According to hybrid DFT (HSE06), a neutral vacancy on the W sublattice (site 1 of 2) in hexagonal W3Cr2N5 (P-6m2) (40-atom simulation cell) has a density of states within about 0.4 eV of the Fermi level of 0.423 states/eV per atom.
According to HSE12s, a neutral vacancy on the Si sublattice (next to 1 Co, 3 Ni, 3 Pt and 3 Si) in rhombohedral CoPtNiSi3 (R3m) (24-atom simulation cell) has a density of states within about 0.4 eV of the Fermi level of 0.361 states/eV per atom.
At the hybrid DFT (HSE06) level, cubic Pt3Bi2Se2 (I2_13) shows a density of states within about 0.4 eV of the Fermi level of 0.190 states/eV per atom.
According to DFT (PBEsol), Sr at the Ca position in rhombohedral Ca2Pd3Zn (R-3m) (substitution level 1/8) has a density of states within about 0.4 eV of the Fermi level of 0.340 states/eV per atom.
At the DFT (PBEsol) level, Si at the Co position in C15 NbCo2 (substitution level 1/16) shows a density of states within about 0.4 eV of the Fermi level of 1.416 states/eV per atom.
At the DFT (r2SCAN) level, neutral antisite Cu on the Ge sublattice in hexagonal CuGe (P6_3/mmc) (32-atom simulation cell) shows a density of states within about 0.4 eV of the Fermi level of 0.311 states/eV per atom.
At the hybrid DFT (HSE06) level, vanadium at the Zr position (13-fold site) in tetragonal Zr3AgZn2 (P4/mmm) (substitution level 1/12) shows a density of states within about 0.4 eV of the Fermi level of 0.498 states/eV per atom, a spin polarisation near the Fermi level of -2.72 % and a largest spin moment on one atom of 2.780 μB.
According to TM, Br substituting for Se (site 5 of 5) in ZrPt3Se5Te3 (P3m1) (1 in 15) has a density of states within about 0.4 eV of the Fermi level of 0.375 states/eV per atom.
According to GAM, a neutral vacancy on the La sublattice in cubic LaPt4Zn (F-43m) (24-atom simulation cell) has a density of states within about 0.4 eV of the Fermi level of 0.652 states/eV per atom.
According to BEEF-vdW, neutral antisite Ga on the Cu sublattice (site 1 of 2) in monoclinic ZrCu6Ga6 (C2/m) (26-atom simulation cell) has a density of states within about 0.4 eV of the Fermi level of 0.245 states/eV per atom.
According to r²SCAN+SOC, tetragonal U2Pt2Sn (P4/mbm) has a density of states within about 0.4 eV of the Fermi level of 1.299 states/eV per atom, a largest spin moment on one atom of 2.055 μB and a largest orbital moment on one atom, in size of 1.398 μB.
At the r²SCAN+D3(BJ) level, Cd at the W position in hexagonal WC (P-6m2) (substitution level 1/18) shows a density of states within about 0.4 eV of the Fermi level of 0.195 states/eV per atom.
At the DFT (LDA) level, Hf at the Ca position in tetragonal CaMgSb (I4/mmm) (substitution level 1/18) shows a density of states within about 0.4 eV of the Fermi level of 0.257 states/eV per atom.
According to EV93, a neutral vacancy on the B sublattice in tetragonal YPdBC (P4/nmm) (32-atom simulation cell) has a density of states within about 0.4 eV of the Fermi level of 0.203 states/eV per atom.
At the DFT (r2SCAN) level, Au at the Rh position in tetragonal Hf3FeRh2 (P4/mmm) (substitution level 1/8) shows a density of states within about 0.4 eV of the Fermi level of 0.668 states/eV per atom, a spin polarisation near the Fermi level of 8.68 %, a net spin moment of the cell of 3.755 μB and a largest spin moment on one atom of 1.757 μB.
At the r²SCAN+rVV10 level, Re at the Fe position (next to 8 Fe) in D03-ordered Fe3Al (substitution level 1/24) shows a density of states within about 0.4 eV of the Fermi level of 0.813 states/eV per atom, a spin polarisation near the Fermi level of -45.96 % and a largest spin moment on one atom of 2.743 μB.
At the hybrid DFT (HSE06) level, tetragonal NbMnAu2 (P4/mmm) shows a density of states within about 0.4 eV of the Fermi level of 0.459 states/eV per atom and a largest spin moment on one atom of 4.435 μB.
According to DFT (PBEsol), marcasite-type NiSe2 (Pnnm) has a density of states within about 0.4 eV of the Fermi level of 0.638 states/eV per atom.
According to DFT (r2SCAN), neutral antisite Ta on the Nb sublattice (site 1 of 2) in rhombohedral TaNb4C5 (R-3m) (40-atom simulation cell) has a density of states within about 0.4 eV of the Fermi level of 0.342 states/eV per atom.
According to DFT (PBEsol), hexagonal Sc3Ru3BP2 (P-62m) has a density of states within about 0.4 eV of the Fermi level of 0.262 states/eV per atom.
At the DFT (r2SCAN) level, trigonal Ba2Ag3In6 (P31m) shows a density of states within about 0.4 eV of the Fermi level of 0.473 states/eV per atom.
According to DFT (PBEsol), neutral antisite Rh on the Al sublattice in tetragonal WRh2Al (P4/mmm) (32-atom simulation cell) has a density of states within about 0.4 eV of the Fermi level of 0.504 states/eV per atom.
At the hybrid DFT (HSE06) level, triclinic SrMg2Sn4 (P-1) shows a density of states within about 0.4 eV of the Fermi level of 0.327 states/eV per atom.
At the DFT (LDA) level, a neutral vacancy on the La sublattice (next to 3 Bi and 3 Te) in monoclinic La6Bi3SbTe2 (C2/m) (36-atom simulation cell) shows a density of states within about 0.4 eV of the Fermi level of 0.261 states/eV per atom.
At the DFT (r2SCAN) level, tetragonal UPS (P4/nmm) shows a density of states within about 0.4 eV of the Fermi level of 0.894 states/eV per atom, a spin polarisation near the Fermi level of 73.69 % and a largest spin moment on one atom of 2.207 μB. When it is measured, the ordered moment is 1.6 μB (ZrSiS type, for U).
According to r²SCAN+rVV10, trigonal La9Co2Sn3 (P-3m1) has a density of states within about 0.4 eV of the Fermi level of 0.806 states/eV per atom.
According to hybrid DFT (HSE06), a neutral vacancy on the Ge sublattice (next to 3 C and 1 Si) in monoclinic GeSi3C (Cm) (40-atom simulation cell) has a density of states within about 0.4 eV of the Fermi level of 0.128 states/eV per atom.
According to DFT (PBEsol), cubic Mn2CoGe (F-43m) (remark: doubtful) has a density of states within about 0.4 eV of the Fermi level of 0.786 states/eV per atom and a spin polarisation near the Fermi level of 64.07 %.
According to DFT (r2SCAN), Cd3SnS4 (P4/mmm) has a density of states within about 0.4 eV of the Fermi level of 0.097 states/eV per atom.
At the r²SCAN+rVV10 level, a neutral vacancy on the Ni sublattice (site 1 of 2) in tetragonal MnNi6Zn (P4/mmm) (32-atom simulation cell) shows a density of states within about 0.4 eV of the Fermi level of 0.739 states/eV per atom, a spin polarisation near the Fermi level of -43.73 %, a net spin moment of the cell of 26.36 μB and a largest spin moment on one atom of 3.629 μB.
According to DFT (r2SCAN), rhombohedral Cr3GaN (R-3m) has a density of states within about 0.4 eV of the Fermi level of 0.910 states/eV per atom.
According to hybrid DFT (HSE06), Ga at the B position in hexagonal BaSrPt8B2 (P6/mmm) (substitution level 1/6) has a density of states within about 0.4 eV of the Fermi level of 0.356 states/eV per atom.